Relaxed structures from a DFT study of these cases, among others:
- the reaction O(surface) + H2S(g) → S(surface) + H2O(g) on a rearranged form of bare monoclinic ZrO2(001), after replacing 0.9 O per nm² by S
- the reaction O(surface) + 1/2 S2(g) → S(surface) + 1/2 O2(g) on a rearranged form of bare monoclinic ZrO2(001), after replacing 0.9 O per nm² by S
- the reaction O(surface) + H2S(g) → S(surface) + H2O(g) on a rearranged form of bare monoclinic ZrO2(001), after replacing 2.8 O per nm² by S
- the reaction O(surface) + 1/2 S2(g) → S(surface) + 1/2 O2(g) on a rearranged form of bare monoclinic ZrO2(001), after replacing 2.8 O per nm² by S
- the reaction O(surface) + H2S(g) → S(surface) + H2O(g) on a rearranged form of bare monoclinic ZrO2(001), after replacing 5.6 O per nm² by S
- the reaction O(surface) + 1/2 S2(g) → S(surface) + 1/2 O2(g) on a rearranged form of bare monoclinic ZrO2(001), after replacing 5.6 O per nm² by S
- the reaction O(surface) + H2S(g) → S(surface) + H2O(g) on a rearranged form of bare monoclinic ZrO2(001), after replacing 8.4 O per nm² by S
- the reaction O(surface) + 1/2 S2(g) → S(surface) + 1/2 O2(g) on a rearranged form of bare monoclinic ZrO2(001), after replacing 8.4 O per nm² by S

They can include metastable forms and reference structures, such as a clean host or a free molecule. Learned potentials proposed many of the starting structures, and made any amorphous part.

The surface at one coverage (O63SZr32), relaxed in r2SCAN+rVV10 with the first 24 atoms held:
96
Lattice="10.2553 0 0 0 10.4642 0 0 0 29" pbc="T T F"
O 4.068 3.734 2
O 9.196 3.734 2
O 4.068 8.966 2
O 9.196 8.966 2
O 1.314 1.067 2.239
O 6.441 1.067 2.239
O 1.314 6.299 2.239
O 6.441 6.299 2.239
Zr 2.827 5.001 2.896
Zr 7.954 5.001 2.896
Zr 2.827 10.233 2.896
Zr 7.954 10.233 2.896
Zr 0.121 2.426 3.085
Zr 5.249 2.426 3.085
Zr 0.121 7.658 3.085
Zr 5.249 7.658 3.085
O 1.55 3.726 3.686
O 6.678 3.726 3.686
O 1.55 8.959 3.686
O 6.678 8.959 3.686
O 3.697 1.302 3.989
O 8.825 1.302 3.989
O 3.697 6.534 3.989
O 8.825 6.534 3.989
O 3.962 3.994 4.569
O 9.089 3.988 4.61
O 3.953 9.213 4.605
O 9.084 9.225 4.605
O 0.931 1.576 4.969
O 6.063 1.571 4.951
O 0.924 6.81 4.994
O 6.054 6.816 4.98
Zr 2.517 2.818 5.477
Zr 7.639 2.806 5.491
Zr 2.492 8.071 5.512
Zr 7.631 8.057 5.498
Zr 4.83 0.216 5.805
Zr 9.939 0.234 5.813
Zr 9.948 5.447 5.838
Zr 4.795 5.462 5.799
O 6.379 4.199 6.293
O 6.363 9.378 6.348
O 1.231 4.152 6.354
O 1.223 9.408 6.353
O 3.288 1.305 6.709
O 8.39 1.281 6.699
O 3.236 6.538 6.762
O 8.377 6.535 6.767
O 3.664 3.881 7.112
O 8.778 3.88 7.227
O 3.589 9.098 7.229
O 8.739 9.082 7.225
O 5.707 1.046 7.589
O 0.545 1.065 7.671
O 0.486 6.248 7.713
O 5.595 6.239 7.689
Zr 2.154 4.982 8.128
Zr 7.198 4.971 8.094
Zr 7.236 10.243 8.136
Zr 2.078 10.212 8.155
Zr 4.482 2.443 8.413
Zr 9.66 2.5 8.54
Zr 9.469 7.602 8.515
Zr 4.336 7.604 8.552
O 6.166 3.518 8.921
O 0.689 8.927 9.022
O 5.788 9.049 9.032
O 0.971 3.69 9.091
O 2.995 1.274 9.31
O 8.169 1.28 9.323
O 7.827 6.517 9.423
O 2.752 6.475 9.453
O 3.496 3.921 9.703
O 3.077 9.16 9.9
O 8.233 9.193 9.894
O 8.519 3.917 10.001
O 5.401 1.522 10.264
O 0.284 1.648 10.419
O 5.113 6.907 10.377
O 10.216 6.719 10.468
Zr 7.034 2.588 10.776
Zr 2.061 2.694 10.786
Zr 1.516 8.036 10.884
Zr 6.547 8.224 10.881
Zr 4.125 0.154 10.972
Zr 9.322 0.17 10.988
Zr 8.59 5.726 11.119
Zr 3.691 5.503 11.224
O 0.43 9.406 11.794
O 8.038 1.296 11.949
O 2.257 4.268 11.926
O 5.493 9.508 11.886
O 2.93 1.304 11.957
O 2.75 7.034 12.045
S 6.163 4.492 12.104
O 7.784 7.19 12.067

The surface at one coverage (O61S3Zr32), relaxed in r2SCAN+rVV10 with the first 24 atoms held:
96
Lattice="10.2553 0 0 0 10.4642 0 0 0 29" pbc="T T F"
O 4.068 3.734 2
O 9.196 3.734 2
O 4.068 8.966 2
O 9.196 8.966 2
O 1.314 1.067 2.239
O 6.441 1.067 2.239
O 1.314 6.299 2.239
O 6.441 6.299 2.239
Zr 2.827 5.001 2.896
Zr 7.954 5.001 2.896
Zr 2.827 10.233 2.896
Zr 7.954 10.233 2.896
Zr 0.121 2.426 3.085
Zr 5.249 2.426 3.085
Zr 0.121 7.658 3.085
Zr 5.249 7.658 3.085
O 1.55 3.726 3.686
O 6.678 3.726 3.686
O 1.55 8.959 3.686
O 6.678 8.959 3.686
O 3.697 1.302 3.989
O 8.825 1.302 3.989
O 3.697 6.534 3.989
O 8.825 6.534 3.989
O 3.96 3.991 4.595
O 9.079 3.991 4.621
O 3.956 9.216 4.587
O 9.077 9.221 4.609
O 0.939 1.561 4.953
O 6.069 1.569 4.959
O 0.932 6.803 4.976
O 6.064 6.803 4.965
Zr 2.501 2.82 5.483
Zr 7.62 2.831 5.505
Zr 2.501 8.061 5.494
Zr 7.627 8.055 5.506
Zr 4.823 0.215 5.798
Zr 9.931 0.236 5.812
Zr 4.819 5.459 5.81
Zr 9.943 5.465 5.829
O 1.224 4.154 6.343
O 6.367 4.181 6.352
O 1.197 9.37 6.364
O 6.337 9.361 6.379
O 3.273 1.293 6.694
O 8.394 1.323 6.728
O 3.275 6.538 6.73
O 8.406 6.559 6.737
O 3.64 3.874 7.183
O 3.61 9.099 7.173
O 8.734 9.137 7.231
O 8.752 3.901 7.261
O 5.66 1.046 7.62
O 0.54 1.087 7.617
O 0.528 6.274 7.69
O 5.679 6.3 7.664
Zr 2.116 10.254 8.105
Zr 2.094 4.933 8.15
Zr 7.222 5.007 8.165
Zr 7.182 10.207 8.171
Zr 4.446 2.436 8.47
Zr 9.533 2.394 8.493
Zr 4.33 7.597 8.493
Zr 9.589 7.699 8.504
O 6.031 3.636 9.027
O 0.84 3.628 9.062
O 5.765 9.043 9.146
O 0.723 9.132 9.107
O 2.906 1.315 9.282
O 8.017 1.265 9.348
O 2.868 6.419 9.336
O 8.087 6.499 9.379
O 3.186 9.107 9.777
O 3.272 3.881 9.855
O 8.234 9.132 9.889
O 8.405 3.946 10.054
O 0.153 1.535 10.339
O 5.351 1.473 10.287
O 5.189 6.756 10.346
O 0.208 6.973 10.36
Zr 1.865 2.541 10.714
Zr 6.853 7.798 10.847
Zr 6.821 2.763 10.891
Zr 4.536 10.232 10.881
Zr 1.512 8.473 11.029
Zr 9.052 0.235 11.064
Zr 9.292 5.536 11.063
Zr 3.641 5.625 11.16
O 5.923 9.23 11.845
O 2.739 7.198 11.948
O 0.023 9.427 11.929
O 7.862 1.489 12.004
O 8.029 6.637 12.006
S 1.144 4.437 12.19
S 2.682 0.578 12.273
S 5.449 4.234 12.317

The surface at one coverage (O58S6Zr32), relaxed in r2SCAN+rVV10 with the first 24 atoms held:
96
Lattice="10.2553 0 0 0 10.4642 0 0 0 29" pbc="T T F"
O 4.068 3.734 2
O 9.196 3.734 2
O 4.068 8.966 2
O 9.196 8.966 2
O 1.314 1.067 2.239
O 6.441 1.067 2.239
O 1.314 6.299 2.239
O 6.441 6.299 2.239
Zr 2.827 5.001 2.896
Zr 7.954 5.001 2.896
Zr 2.827 10.233 2.896
Zr 7.954 10.233 2.896
Zr 0.121 2.426 3.085
Zr 5.249 2.426 3.085
Zr 0.121 7.658 3.085
Zr 5.249 7.658 3.085
O 1.55 3.726 3.686
O 6.678 3.726 3.686
O 1.55 8.959 3.686
O 6.678 8.959 3.686
O 3.697 1.302 3.989
O 8.825 1.302 3.989
O 3.697 6.534 3.989
O 8.825 6.534 3.989
O 3.955 3.994 4.593
O 9.089 3.983 4.592
O 3.961 9.215 4.591
O 9.083 9.226 4.593
O 0.937 1.56 4.954
O 6.068 1.559 4.974
O 0.941 6.791 4.974
O 6.065 6.792 4.954
Zr 2.51 2.809 5.484
Zr 7.635 2.821 5.492
Zr 7.638 8.041 5.484
Zr 2.508 8.053 5.492
Zr 4.832 0.202 5.815
Zr 9.937 0.234 5.818
Zr 9.96 5.434 5.816
Zr 4.809 5.466 5.818
O 6.346 4.157 6.338
O 1.218 9.389 6.338
O 1.211 4.106 6.381
O 6.338 9.338 6.382
O 3.282 1.29 6.708
O 8.41 6.523 6.708
O 8.38 1.294 6.753
O 3.252 6.526 6.753
O 3.625 3.871 7.173
O 8.751 3.853 7.18
O 3.623 9.085 7.179
O 8.753 9.103 7.173
O 0.556 1.106 7.638
O 5.684 6.338 7.638
O 5.658 1.013 7.674
O 0.53 6.245 7.674
Zr 7.254 5.007 8.094
Zr 2.126 10.239 8.093
Zr 2.075 4.92 8.168
Zr 7.202 10.152 8.168
Zr 9.453 2.356 8.524
Zr 4.459 2.451 8.467
Zr 4.325 7.588 8.524
Zr 9.587 7.684 8.468
O 5.903 3.803 9.022
O 0.774 9.036 9.023
O 0.645 3.798 9.209
O 5.772 9.031 9.21
O 2.988 1.236 9.332
O 8.117 6.468 9.333
O 8.006 1.161 9.388
O 2.88 6.392 9.387
O 3.178 3.804 9.776
O 8.304 3.897 9.796
O 8.305 9.036 9.775
O 3.176 9.129 9.795
O 0.111 1.489 10.326
O 5.24 6.721 10.326
O 5.346 1.66 10.377
O 0.22 6.893 10.377
Zr 1.825 2.44 10.713
Zr 6.953 7.673 10.714
Zr 9.608 5.154 10.845
Zr 4.481 10.384 10.845
Zr 6.581 3.218 10.989
Zr 1.453 8.453 10.99
Zr 8.869 0.233 11.134
Zr 3.742 5.465 11.134
O 5.134 4.261 11.8
O 0.004 9.492 11.801
S 1.332 4.344 12.241
S 6.459 9.576 12.242
S 2.729 0.688 12.334
S 7.859 5.923 12.336
S 8.105 2.121 12.576
S 2.978 7.353 12.575

The surface at one coverage (O55S9Zr32), relaxed in r2SCAN+rVV10 with the first 24 atoms held:
96
Lattice="10.2553 0 0 0 10.4642 0 0 0 29" pbc="T T F"
O 4.068 3.734 2
O 9.196 3.734 2
O 4.068 8.966 2
O 9.196 8.966 2
O 1.314 1.067 2.239
O 6.441 1.067 2.239
O 1.314 6.299 2.239
O 6.441 6.299 2.239
Zr 2.827 5.001 2.896
Zr 7.954 5.001 2.896
Zr 2.827 10.233 2.896
Zr 7.954 10.233 2.896
Zr 0.121 2.426 3.085
Zr 5.249 2.426 3.085
Zr 0.121 7.658 3.085
Zr 5.249 7.658 3.085
O 1.55 3.726 3.686
O 6.678 3.726 3.686
O 1.55 8.959 3.686
O 6.678 8.959 3.686
O 3.697 1.302 3.989
O 8.825 1.302 3.989
O 3.697 6.534 3.989
O 8.825 6.534 3.989
O 3.955 3.991 4.591
O 9.082 3.979 4.585
O 3.954 9.217 4.615
O 9.085 9.223 4.59
O 0.953 1.556 4.932
O 6.071 1.541 4.968
O 0.946 6.801 4.951
O 6.074 6.778 4.951
Zr 2.513 2.809 5.487
Zr 7.633 2.806 5.49
Zr 7.634 8.041 5.479
Zr 2.48 8.088 5.52
Zr 4.828 0.203 5.839
Zr 9.958 0.233 5.802
Zr 9.96 5.445 5.788
Zr 4.797 5.47 5.813
O 1.202 4.105 6.367
O 6.298 4.107 6.364
O 6.333 9.324 6.395
O 1.233 9.433 6.369
O 3.312 1.325 6.747
O 8.408 6.517 6.695
O 8.403 1.279 6.753
O 3.271 6.565 6.752
O 8.719 3.836 7.154
O 3.618 3.896 7.165
O 3.604 9.142 7.233
O 8.768 9.098 7.164
O 0.607 1.169 7.578
O 0.576 6.313 7.575
O 5.682 6.337 7.641
O 5.729 1.044 7.66
Zr 2.045 4.927 8.15
Zr 7.225 4.969 8.088
Zr 7.248 10.152 8.157
Zr 2.09 10.316 8.209
Zr 4.52 2.482 8.438
Zr 9.58 7.641 8.429
Zr 9.489 2.37 8.505
Zr 4.307 7.612 8.49
O 0.807 8.928 8.987
O 5.872 3.87 9.127
O 0.486 4.022 9.11
O 5.78 9.023 9.213
O 8.138 6.386 9.299
O 8.122 1.086 9.404
O 3.251 1.189 9.425
O 2.821 6.439 9.38
O 3.18 3.82 9.739
O 8.304 3.767 9.776
O 8.288 8.951 9.771
O 3.184 9.095 9.832
O 5.221 6.692 10.325
O 0.214 6.813 10.339
O 5.506 1.612 10.369
S 0.547 1.199 10.517
Zr 9.706 5.011 10.733
Zr 6.998 7.53 10.714
Zr 4.634 10.291 10.739
Zr 1.472 8.336 10.941
Zr 6.686 3.155 11.033
Zr 3.685 5.577 11.11
Zr 2.611 2.442 11.207
Zr 8.658 0.059 11.272
S 1.287 4.283 12.239
S 7.692 5.586 12.188
S 6.463 9.372 12.296
S 4.661 3.759 12.474
S 3.184 0.441 12.563
S 8.087 2.018 12.634
S 2.942 7.285 12.607
S 10.08 9.072 12.589

The surface at one coverage (O52S12Zr32), relaxed in r2SCAN+rVV10 with the first 24 atoms held:
96
Lattice="10.2553 0 0 0 10.4642 0 0 0 29" pbc="T T F"
O 4.068 3.734 2
O 9.196 3.734 2
O 4.068 8.966 2
O 9.196 8.966 2
O 1.314 1.067 2.239
O 6.441 1.067 2.239
O 1.314 6.299 2.239
O 6.441 6.299 2.239
Zr 2.827 5.001 2.896
Zr 7.954 5.001 2.896
Zr 2.827 10.233 2.896
Zr 7.954 10.233 2.896
Zr 0.121 2.426 3.085
Zr 5.249 2.426 3.085
Zr 0.121 7.658 3.085
Zr 5.249 7.658 3.085
O 1.55 3.726 3.686
O 6.678 3.726 3.686
O 1.55 8.959 3.686
O 6.678 8.959 3.686
O 3.697 1.302 3.989
O 8.825 1.302 3.989
O 3.697 6.534 3.989
O 8.825 6.534 3.989
O 3.954 3.985 4.598
O 9.08 3.983 4.608
O 3.953 9.215 4.608
O 9.081 9.217 4.597
O 0.954 1.547 4.948
O 6.084 1.541 4.945
O 0.957 6.773 4.945
O 6.082 6.779 4.948
Zr 2.488 2.835 5.506
Zr 7.625 2.813 5.496
Zr 2.498 8.046 5.496
Zr 7.615 8.067 5.506
Zr 4.825 0.223 5.814
Zr 9.966 0.209 5.801
Zr 4.838 5.441 5.801
Zr 9.952 5.455 5.814
O 1.186 4.117 6.42
O 6.303 4.081 6.415
O 1.176 9.313 6.415
O 6.313 9.35 6.42
O 3.317 1.341 6.708
O 8.442 1.305 6.702
O 3.315 6.537 6.702
O 8.445 6.574 6.708
O 3.606 3.899 7.186
O 8.711 3.89 7.205
O 3.584 9.122 7.204
O 8.734 9.132 7.186
O 0.613 1.1 7.611
O 5.729 1.109 7.615
O 0.601 6.341 7.615
O 5.74 6.332 7.611
Zr 7.138 4.898 8.226
Zr 2.156 5.053 8.175
Zr 2.01 10.13 8.226
Zr 7.284 10.285 8.175
Zr 4.382 2.376 8.418
Zr 9.612 2.463 8.408
Zr 9.51 7.609 8.417
Zr 4.484 7.695 8.408
O 0.763 3.836 9.161
O 5.68 3.875 9.19
O 0.553 9.107 9.19
O 5.891 9.068 9.161
O 3.035 1.112 9.333
O 8.143 1.341 9.293
O 8.163 6.344 9.333
O 3.015 6.573 9.294
O 3.188 3.846 9.805
O 8.316 9.079 9.805
O 8.31 3.829 9.867
O 3.183 9.061 9.867
S 0.34 1.319 10.742
S 5.576 1.465 10.731
S 5.468 6.55 10.742
S 0.448 6.698 10.731
Zr 1.502 3.559 11.122
Zr 6.63 8.792 11.123
Zr 3.362 0.268 11.238
Zr 4.73 4.015 11.199
Zr 8.489 5.5 11.238
Zr 9.857 9.247 11.2
Zr 8.09 2.248 11.261
Zr 2.962 7.479 11.261
S 8.037 0.087 12.525
S 2.909 5.319 12.525
S 3.121 2.335 12.612
S 9.805 3.87 12.632
S 6.791 4.052 12.619
S 8.248 7.568 12.612
S 4.677 9.101 12.632
S 1.663 9.285 12.619
